Simulation summary

With HSE06 hybrid DFT, we obtain for Rb2NaU2O7 (Cmcm) a calculated least direct gap of 2.79 eV.

With r2SCAN meta-GGA, we obtain for Mg₂Ni₃Ir (P6₃/mmc) a width of hyperbolic range of 0.00 eV and a mean interband ε2 from 800 to 2500 nm of 51.

With r2SCAN meta-GGA, we obtain for Mn₅Co₂₄ (I-43m) a bulk modulus of 192 GPa.

Calculations on Zr₈Ge₂C₃N₃ (P-3m1) with r2SCAN meta-GGA yield a field gradient Vzz (Ge) of -20.3 ×10²¹ V/m², a field gradient's asymmetry (Ge) of 0.00, a quadrupole coupling size (Ge) of 96.3 MHz and a highest NQR line (Ge) of 16.1 MHz.